DFT results

According to DFT (PBEsol), ordered Mg0.5Cd0.5SnPAs (P1) (uniaxially strained by +3% along [100]) (remark: without LO-TO splitting) has an ω_max(Γ) of 346 1/cm.
At the CAM-B3LYP level, ordered CaSe0.25Te0.75 (Cmmm) (remark: without LO-TO splitting) shows an ω_max(Γ) of 242 1/cm.
At the PET-MAD-S 1.6 (machine-learned potential) level, CaAg4P2 (Cmmm) (+0.8% (001) biaxial strain) (remark: without LO-TO splitting) shows an ω_max(Γ) of 348 1/cm.
At the r2SCAN+D3(BJ) level, SrBiPO6 (P312) (remark: without LO-TO splitting) shows an ω_max(Γ) of 723 1/cm.
At the r2SCAN meta-GGA level, RuPt2Al4 (R-3m) (uniaxially strained by -2% along [0001]) (remark: without LO-TO splitting) shows an ω_max(Γ) of 384 1/cm.
At the HSE06 hybrid DFT level, Rb2LiMoF6 (Fm-3m) (remark: without LO-TO splitting) shows an ω_max(Γ) of 520 1/cm.
At the PET-OMAD-S (machine-learned potential) level, NaGaGeO4 (I-4) (remark: without LO-TO splitting) shows an ω_max(Γ) of 809 1/cm.
At the MACE-MPA-0 (machine-learned potential) level, ZrTiZn (P4/nmm) (remark: without LO-TO splitting) shows an ω_max(Γ) of 252 1/cm.
According to PET-OMat-S (machine-learned potential), SrNi2Zn3 (P6/mmm) (remark: without LO-TO splitting) has an ω_max(Γ) of 237 1/cm.
According to r2SCAN meta-GGA, Ni3Si2 (R-3m) (remark: without LO-TO splitting) has an ω_max(Γ) of 462 1/cm.
At the SevenNet-0 (machine-learned potential) level, LaPtAs (I41md) (remark: without LO-TO splitting) shows an ω_max(Γ) of 180 1/cm.
At the DFT (PBEsol) level, Al7PSb6 (I-4m2) (remark: without LO-TO splitting) shows an ω_max(Γ) of 371 1/cm.
According to r2SCAN meta-GGA, Rb2AuBi (Cmcm) (remark: without LO-TO splitting) has an ω_max(Γ) of 147 1/cm.
According to MACE-MPA-0 (machine-learned potential), Ta5Cu (Cmmm) (remark: without LO-TO splitting) has an ω_max(Γ) of 144 1/cm.
According to r2SCAN meta-GGA, BeHgZn2S4 (R3m) (+1.5% uniaxial strain along [1-100]) (remark: without LO-TO splitting) has an ω_max(Γ) of 597 1/cm.
According to r2SCAN meta-GGA, TaVCr4Ga2 (I4/mmm) (remark: doubtful; without LO-TO splitting) has an ω_max(Γ) of 294 1/cm.